Calculated properties

Calculations on Y6Sc6In3Si2N13 [P1, No. 1] (far pair) with DFT-PBEsol yield a minimum Si–Si separation of 5.741 Å.